First-principles data

Task: estimate the DFT (r2SCAN) result for InAlP2 (P-4m2) with C on 6.25% of the Al sites (6.8×10²⁰ cm⁻³) (ordered alloy, periodic array of neutral dopants, at the undoped r2SCAN lattice, site symmetry m, no spin-orbit coupling) (remark: not checked against measurements; another form is close in energy, and other methods may prefer it).
Answer: shift on doping of the lowest level into which the conduction band edge splits (minority spin) -0.474 eV, spectral weight of the lowest level into which the conduction band edge splits (minority spin) 13 %, shift on doping of the second-lowest level into which the conduction band edge splits (minority spin) -0.022 eV, spectral weight of the second-lowest level into which the conduction band edge splits (minority spin) 12 %, shift on doping of the third-lowest level into which the conduction band edge splits (minority spin) 0.087 eV and spectral weight of the third-lowest level into which the conduction band edge splits (minority spin) 37 %

Task: estimate the DFT (r2SCAN) result for the F-43m phase of AlP with S-for-P substitution at 6.25% of the P positions (doping level 1.5×10²¹ cm⁻³) (regularly spaced neutral dopants, constrained to the pristine r2SCAN cell, no SO coupling) (remark: not checked against measurements).
Answer: shift on doping of the lowest level into which the conduction band edge splits -0.193 eV, spectral weight of the lowest level into which the conduction band edge splits 33 %, shift on doping of the second-lowest level into which the conduction band edge splits 0.000 eV and spectral weight of the second-lowest level into which the conduction band edge splits 67 %

Task: estimate the LAK on r2SCAN+rVV10 geometries result for γ-InSe:Sn (R3m) with 2% of In replaced by Sn (3.4 × 10^20 cm^-3) (bulk layered crystal, periodic array of neutral dopants, site beside 3 Se and 1 In (in its layer's upper half, along z), at the undoped r2SCAN+rVV10 lattice, site symmetry m, no spin-orbit coupling) (remark: not checked against measurements; another form is close in energy, and other methods may prefer it; the conduction band edge is ill-defined).
Answer: shift on doping of the lowest level into which the conduction band edge splits (majority spin) -0.494 eV, spectral weight of the lowest level into which the conduction band edge splits (majority spin) 24 %, shift on doping of the second-lowest level into which the conduction band edge splits (majority spin) 0.092 eV and spectral weight of the second-lowest level into which the conduction band edge splits (majority spin) 75 %

Task: estimate the r2SCAN on r2SCAN+rVV10 geometries result for 2H-stacked MoTe$_2$ (P63/mmc) in which bromine substitutes for 2.08% of the tellurium atoms (impurity density 5.4×10²⁰ cm⁻³) (bulk vdW solid, neutral dopant array, undoped-host lattice parameters from r2SCAN+rVV10, site point group m, SOC off) (remark: not checked against measurements; another form is close in energy, and other methods may prefer it).
Answer: shift on doping of the lowest level into which the conduction band edge splits (majority spin) -0.045 eV, spectral weight of the lowest level into which the conduction band edge splits (majority spin) 80 %, shift on doping of the second-lowest level into which the conduction band edge splits (majority spin) 0.019 eV and spectral weight of the second-lowest level into which the conduction band edge splits (majority spin) 9 %

Task: estimate the TASK on r2SCAN geometries result for GaAlAs$_2$:Be (P-4m2, [Be] = 6.8×10²⁰ cm⁻³, 6.25% of Ga sites) (ordered alloy, periodic dopants in charge state q = 0, undoped lattice parameters from r2SCAN, w/o SOC) (remark: not checked against measurements).
Answer: shift on doping of the lowest level into which the conduction band edge splits 0.040 eV, spectral weight of the lowest level into which the conduction band edge splits 50 %, shift on doping of the second-lowest level into which the conduction band edge splits 0.108 eV and spectral weight of the second-lowest level into which the conduction band edge splits 38 %

Task: estimate the LAK on r2SCAN geometries result for c-SrTiO$_3$:Mo (Pm-3m) with Mo_Ti on 12.5% of Ti sites, 2.1×10²¹ cm⁻³ (regularly spaced neutral dopants, constrained to the pristine r2SCAN cell, no SO coupling) (remark: not checked against measurements; its carriers are neither clearly free nor bound; the conduction band edge is ill-defined).
Answer: shift on doping of the lowest level into which the conduction band edge splits (majority spin) -0.848 eV, spectral weight of the lowest level into which the conduction band edge splits (majority spin) 49 %, shift on doping of the second-lowest level into which the conduction band edge splits (majority spin) 0.100 eV and spectral weight of the second-lowest level into which the conduction band edge splits (majority spin) 44 %

Task: estimate the DFT (r2SCAN) result for cubic SrTiO3 (Pm-3m) with Si on 12.5% of the Ti sites (2.1×10²¹ cm⁻³) (periodic array of neutral dopants, at the undoped r2SCAN lattice, no spin-orbit coupling) (remark: not checked against measurements).
Answer: shift on doping of the lowest level into which the conduction band edge splits 0.051 eV, spectral weight of the lowest level into which the conduction band edge splits 76 %, shift on doping of the second-lowest level into which the conduction band edge splits 0.302 eV and spectral weight of the second-lowest level into which the conduction band edge splits 16 %

Q: What does LAK on r2SCAN geometries give for R3m-phase InGaZnO$_4$ doped on the Ga site at Sb/(Sb + Ga) = 25 at.% (3.1×10²¹ Sb atoms/cm³) (crystal with separate Ga and Zn layers, neutral dopants in a periodic supercell, undoped r2SCAN lattice parameters, C$_s$ site symmetry, without SOC) (remark: not checked against measurements)?
A: The shift on doping of the lowest level into which the conduction band edge splits is -2.337 eV, the spectral weight of the lowest level into which the conduction band edge splits is 10 %, the shift on doping of the second-lowest level into which the conduction band edge splits is 0.908 eV and the spectral weight of the second-lowest level into which the conduction band edge splits is 65 %.

Task: estimate the HSE06 on r2SCAN geometries result for InGaZnO4 (R3m) with As on 11.1% of the Ga sites (1.4×10²¹ cm⁻³) (crystal with Ga and Zn in separate layers, periodic array of neutral dopants, at the undoped r2SCAN lattice, site symmetry m, no spin-orbit coupling) (remark: not checked against measurements; another form is close in energy, and other methods may prefer it; the conduction band edge is ill-defined).
Answer: shift on doping of the lowest level into which the conduction band edge splits -1.624 eV, spectral weight of the lowest level into which the conduction band edge splits 34 %, shift on doping of the second-lowest level into which the conduction band edge splits 0.551 eV and spectral weight of the second-lowest level into which the conduction band edge splits 65 %

Q: What does HSE06 on r2SCAN geometries give for heavily lead-doped β-Ga$_2$O$_3$ (C2/m) with dopants occupying 8.33% of the gallium sites (3.2×10²¹ atoms/cm³) (uncharged dopants in a regular array, each next to 6 oxygen atoms, r2SCAN lattice as before doping, mirror-only site symmetry, SOC ignored) (remark: not checked against measurements; the conduction band edge is ill-defined)?
A: The shift on doping of the lowest level into which the conduction band edge splits (majority spin) is -2.138 eV, the spectral weight of the lowest level into which the conduction band edge splits (majority spin) is 48 %, the shift on doping of the second-lowest level into which the conduction band edge splits (majority spin) is 0.982 eV and the spectral weight of the second-lowest level into which the conduction band edge splits (majority spin) is 48 %.

Q: What does DFT (r2SCAN) give for InGaZnO4 (R3m) with Te on 11.1% of the In sites (1.4×10²¹ cm⁻³) (crystal with Ga and Zn in separate layers, periodic array of neutral dopants, at the undoped r2SCAN lattice, site symmetry m, no spin-orbit coupling) (remark: not checked against measurements; another form is close in energy, and other methods may prefer it)?
A: The shift on doping of the lowest level into which the conduction band edge splits is -1.342 eV, the spectral weight of the lowest level into which the conduction band edge splits is 28 %, the shift on doping of the second-lowest level into which the conduction band edge splits is 0.349 eV and the spectral weight of the second-lowest level into which the conduction band edge splits is 68 %.

Q: What does TASK on r2SCAN geometries give for 4H-SiC (space group P6₃mc) in which Pb replaces 6.25% of the Si atoms (3.0×10²¹ cm⁻³) (ordered array of neutral impurities on hexagonal (h) sites, 4 nearest-neighbor C, pure host's r2SCAN lattice, local symmetry 3m, spin-orbit coupling neglected) (remark: not checked against measurements; another form is close in energy, and other methods may prefer it; the conduction band edge is ill-defined)?
A: The shift on doping of the lowest level into which the conduction band edge splits is -0.132 eV, the spectral weight of the lowest level into which the conduction band edge splits is 23 %, the shift on doping of the second-lowest level into which the conduction band edge splits is 0.116 eV, the spectral weight of the second-lowest level into which the conduction band edge splits is 37 %, the shift on doping of the third-lowest level into which the conduction band edge splits is 0.469 eV and the spectral weight of the third-lowest level into which the conduction band edge splits is 22 %.